DFT results

pristine Cu(111) against a methylated amorphous SiO2 model of SiOCH bearing 2.8 Si-CH3 and 1.4 OH groups per nm², initial uptake of bis(ethylcyclopentadienyl)ruthenium after the inhibitor hexamethyldisilazane (100 Pa; a full layer wherever it stays), under 10 Pa of precursor | transition-state theory on rev-vdW-DF2//r2SCAN+rVV10 (no better than guessing on published processes) (remark: this method missed its lab check on sticking probabilities; first steps on ideal surfaces, not a film's selectivity; one patch of a glass that a learned potential made; the limits are for a further step that takes 1 s or no time; the slab may have a lower form; this approach missed its lab check on selectivity; uptake on Cu(111) may be too high) | minimum log10 ratio of the uptake rate on Cu(111) to that on SiOCH at 150 °C 23.0 | minimum log10 ratio of the uptake rate on Cu(111) to that on SiOCH at 250 °C 17.7 | minimum log10 ratio of the uptake rate on Cu(111) to that on SiOCH at 350 °C 14.2 | upper limit of log10(R_Cu(111)/R_SiOCH) for uptake at 150 °C 25.2 | upper limit of log10(R_Cu(111)/R_SiOCH) for uptake at 250 °C 19.4 | upper limit of log10(R_Cu(111)/R_SiOCH) for uptake at 350 °C 15.6